Computed values

Rb2Cu2TiS4 in P42/mcm by r2SCAN+rVV10 → density 3.88 g/cm³, energy above competing phases -84 meV/atom, cohesive energy 4.26 eV/atom
sodium cobalt tin oxide NaCoSnO4 in P3 by r²SCAN → density 5.96 g/cm³, energy above competing phases 77 meV/atom, cohesive energy 4.55 eV/atom